With rev-vdW-DF2 on r2SCAN+rVV10 geometries, we obtain for lone Au atom on a substrate-free pristine hexagonal bilayer SiO₂ membrane (remark: not checked against measurements; a trap on the path costs more to leave) a barrier to pass through the sheet from where it lands of 0.61 eV.
With r2SCAN+rVV10, we obtain for the band of the Si-H stretch of SiH bonded to C and two Si (one mode per cell) at the reacting site after the step Si2H6(g) → Si2H5* + H* (at the two atoms of one dimer (bare Si and bare C)) on clean 2×1-reconstructed Si(001) surface (2.4 nm² cell) (remark: the product may have lower forms) a mean length of the stretching bonds of 1.492 Å and a Cartesian force constant between the bond's two atoms (along the bond) of 16.0 eV/Å².
With detailed balance with unit sticking on optB88-vdW//rev-vdW-DF2, we obtain for N₂H₄* on Rh(111) (remark: the same calculation in rev-vdW-DF2 missed its lab check on binding energies) a log10 of the desorption rate constant in s⁻¹ (200 °C) of 1.5, a log10 of the desorption rate constant in s⁻¹ (300 °C) of 4.2 and a log10 of the desorption rate constant in s⁻¹ (400 °C) of 6.0.
With binary-encounter-Bethe (BEB) theory on Hartree-Fock orbitals with an ωB97M-V threshold, we obtain for gaseous AlH(SMe) (name: hydrido(methanethiolato)aluminium) (remark: not checked against measurements) a peak total electron-impact ionization cross section of 10.7 Å² and an electron energy at the peak of the ionization cross section of 58 eV.
Calculations on the reaction aniline → NHPh* + H* (by N-H scission, opening one of the surface's Si-N bonds) on amorphous Si3N4 with 4.3 NH2 and 4.3 NH per nm² (1.16 nm² cell) with HSE06-D3(BJ)//r2SCAN+rVV10 (remark: r2SCAN+rVV10 missed its lab check on barriers; its edge-sharing tetrahedra may be unusually reactive; one patch of a glass that a learned potential made; the slab has a lower form) yield a transition-state energy (relative to the separated reactants) of 0.61 eV.
With a collision-limit estimate on ωB97M-V//PBE0-D3(BJ), we obtain for the gas-phase reaction As(OH)3 → As(OH)2 + OH (remark: not checked against measurements) a log10 of an upper bound on the high-pressure rate constant in s⁻¹ (200 °C) of -23.6, a log10 of an upper bound on the high-pressure rate constant in s⁻¹ (300 °C) of -16.3 and a log10 of an upper bound on the high-pressure rate constant in s⁻¹ (400 °C) of -11.2.
With HSE06 + one-dimensional multiphonon theory, we obtain for S on O's site in monoclinic HfO2 (space group P21/c) (on the O site with 3 Hf neighbours at a mean 2.08 Å, net spin 0 μB at charge +4 and 1 μB at charge +3, in a metastable form at charge +3) (remark: it has rearranged away from the named sites; the same atoms are lower as another defect; one charge is never the lowest (negative U); the carrier moves to other atoms on the way, and a lower barrier may exist; other routes probably dominate; depends on where the coupling is taken; such values missed their lab check badly, and real capture can be far faster) a direct multiphonon capture cross-section at 300 K (electron capture at charge +4) of 9.1e-22 cm², a direct multiphonon capture cross-section at 150 K (electron capture at charge +4) of 7.2e-22 cm², a direct multiphonon capture cross-section at 450 K (electron capture at charge +4) of 2.9e-21 cm², a direct multiphonon capture coefficient at 300 K (electron capture at charge +4) of 8.5e-15 cm³/s and an activation energy of the capture cross-section near 300 K (electron capture at charge +4) of 0.05 eV.
Calculations on a 2-atom Cu cluster on bare cubic TaN(100), distorted (lowest heaped or upright form) with DFT-PBEsol (remark: the heaped form may be barely stable, or a saddle; a soft, vacancy-free slab, unlike the real crystal) yield a shortest Cu-Cu distance within the cluster of 2.20 Å, a shortest distance to a surface N atom of 1.85 Å, a net Bader charge on the cluster of -0.18 e, a net Hirshfeld spin moment on the cluster of 0.0 μB and an adhesion energy against the free cluster frozen in this shape (positive if bound) of 2.37 eV.
Calculations on the gas-phase dissociation Ru(PhEt)(C4H6)⁺ → Ru(C4H6) + PhEt⁺ (PhEt: ethylbenzene, ligand: butadiene) with ωB97M-V//ωB97X-D3(BJ) (remark: not checked against measurements) yield a dissociation energy at 0 K of 5.50 eV.
With ωB97X-D3(BJ), we obtain for the encounter complex for gas-phase conversion of In(CH₃)₃ and Al(CH₃)₂Cl into In(CH₃)₂Cl and Al(CH₃)₃ by ligand exchange (singlet) a In-C distance (bond that the reaction breaks) of 2.41 Å, a In-C Mayer bond order (bond that the reaction breaks) of 0.42, a Al-Cl distance (bond that the reaction breaks) of 2.15 Å, a Al-Cl Mayer bond order (bond that the reaction breaks) of 1.09, a In-Cl distance (bond that the reaction forms) of 3.89 Å and a In-Cl Mayer bond order (bond that the reaction forms) of 0.00.
Calculations on the gas-phase dissociative electron attachment e⁻ + LaCl3 → LaCl2⁻ + Cl with ωB97M-V//ωB97X-D3(BJ) (remark: not checked against measurements) yield a thermochemical threshold energy at 0 K of 4.11 eV.
Calculations on Si–N bond cleavage by aqueous OH⁻ in the silicon nitride cluster model Si(NHSiH₃)₃-NH₂ (3 further explicit waters, etchant at 1 mol/L, associative path) with ωB97M-V/C-PCM//B3LYP-D4 (remark: this method missed its lab check; the change with temperature is unreliable; ωB97M-V's Si-N barriers are far below those from measured etch rates) yield a log10 of the Eyring rate per bond in s⁻¹ (80 °C, 1 mol/L of etchant) of 2.6.
With DD-RSH-CAM, we obtain for the point defect Si_S in greenockite (CdS) (remark: a charge may not be stable) a transition level above valence band (-1/-2) of 2.69 eV and a transition level below conduction band (-1/-2) of 0.12 eV.
With scalar-relativistic r2SCAN, we obtain for an isolated neutral Y–Mo atom pair (lowest electronic state found, spin-unrestricted) an expectation value of S² (0.3 Å apart) of 0.75, an expectation value of S² (0.35 Å apart) of 1.76, an expectation value of S² (0.4 Å apart) of 0.75, an expectation value of S² (0.45 Å apart) of 0.75, an expectation value of S² (0.5 Å apart) of 0.75 and an expectation value of S² (0.6 Å apart) of 0.75.
Calculations on an O atom (bonded to 3 In and 1 Ga; 3.88 Å from the defect) at interstitial H (charge -1; as a hydroxyl; nearest metals Ga at 2.5 Å, In at 2.6 Å, In at 2.7 Å, Ga at 2.8 Å and In at 3.1 Å) in amorphous multicomponent oxide with In, Ga and Zn cations in a mole ratio of 4:1:1 with DFT-r2SCAN (remark: not checked against measurements; a learned potential made the glass; metals trap two of the electrons, and in HSE06 such forms are almost never as stable as charge +1; includes a lasting rearrangement of the glass; without the cell's charged background, about 0.2 eV higher per unit of positive charge; with the core hole its sign may differ) yield an initial-state O 1s binding-energy shift (relative to its element's mean in the defect-free film) of 0.30 eV and an initial-state O 1s binding-energy shift (relative to the same atom without the defect) of 0.33 eV.
Calculations on the point defect Sb_Al in 2H-AlN (charge +2) with DFT-HSE06 yield a distance from Sb to N (the 3 nearest N) of 1.97 Å, a stretching force constant between Sb and N (the 3 nearest N) of 18.1 eV/Å², a distance from Sb to N (the 4th nearest N) of 1.98 Å and a stretching force constant between Sb and N (the 4th nearest N) of 16.0 eV/Å².
Calculations on Me2O adsorbed on hydroxylated α-Al2O3(0001), with 15.3 bridging OH per nm² (coverage 0.73 per nm², intact) with r2SCAN+rVV10 (remark: not checked against measurements) yield an adsorption energy (negative if bound) of -0.52 eV.
Calculations on an O atom (bonded to 2 In and 1 Zn at 2.04 to 2.08 Å) in amorphous In-Zn oxide (In:Zn = 5:1) (defect-free, quenched sample 2) with LAK on r2SCAN geometries (remark: such values missed their lab check; a learned potential made the glass) yield a quadrupole coupling C_Q of ¹⁷O of 2.51 MHz.
With ωB97M-V//ωB97X-D3(BJ), we obtain for the homogeneous gas reaction Pt(CH₃)₂(CO)₂ + SiH₂ → Pt(SiH₂CH₃)(CH₃)(CO)₂ (bond insertion) (remark: this method missed its lab check on transition metals' reaction enthalpies) a reaction enthalpy at 298 K of -308.8 kJ/mol, a Gibbs energy of reaction at 100 °C and 1 bar of -249.8 kJ/mol, a Gibbs energy of reaction at 200 °C and 1 bar of -233.6 kJ/mol, a Gibbs energy of reaction at 300 °C and 1 bar of -217.5 kJ/mol and a Gibbs energy of reaction at 400 °C and 1 bar of -201.5 kJ/mol.
Calculations on randomly distributed substitutional Cl on N sites in Ta₂N (space group P3̄m1, No. 164) (3.0 per 100 lattice sites, or 9% of the N sites, atoms at rest, averaged over directions) with r2SCAN + Kubo-Greenwood on PBEsol geometries (remark: not checked against measurements; many defects may have changed form on relaxing) yield a residual resistivity of 58.3 μΩ cm and a residual resistivity per defect concentration of 19 μΩ cm per % of sites.
With HSE06-D3(BJ)//r2SCAN+rVV10 with a CCSD(T) cluster correction, we obtain for the etch step (*O)3Si(OH) + HF(g) → (*O)3SiF + H2O(g) (HF replacing OH) on α-quartz SiO2(10-10) with 7.6 vicinal silanols per nm² (1.31 nm² cell) (remark: r2SCAN+rVV10 missed its lab check on barriers) an activation barrier (from the adsorbed state) of 1.41 eV, a transition-state energy (relative to the separated reactants) of 0.83 eV and a reverse barrier (from the adsorbed products) of 1.56 eV.
Calculations on a Ga atom (bonded to 5 O; to 4 O without the defect; 2.52 Å from the defect) at an O vacancy (charge +2; the missing O was bonded to 2 Ga and 1 Zn; nearest metals Zn at 2.3 Å, Ga at 2.5 Å, Ga at 2.7 Å, In at 3.3 Å and Ga at 3.8 Å) in amorphous InGaZnO4 of low density (5.24 g/cm³) with HSE06 on r2SCAN geometries (remark: such values missed their lab check; a learned potential made the glass; includes a lasting rearrangement of the glass) yield a quadrupole coupling C_Q of ⁷¹Ga of 20.0 MHz.
With r2SCAN+rVV10, we obtain for the reaction Si-O + HF → Si-F + H-O of one molecule with one Si-O bond in phosphosilicate glass (PSG) with P:Si = 1:8 (Si₃₂P₄O₇₄ model) (at one 1.61 Å bond picked as typical, with the attacked Si bonded to 4 O, and the leaving O to 2 Si at an angle of 162° to the bond) (remark: not checked against measurements; the glass is a bond-switching model) an energy of the molecule beside the bond before it reacts (relative to the free gas and the empty glass) of -0.76 eV.
Calculations on the gas-phase protolysis Pt(MeCp)(CH3)3 + H2O2 → Pt(MeCp)(CH3)2(OOH) + CH4 with PW6B95-D3(BJ)//ωB97X-D3(BJ) (remark: the same calculation in ωB97M-V missed its lab check on transition metals' reaction enthalpies) yield a reaction enthalpy at 298 K of -10.9 kJ/mol.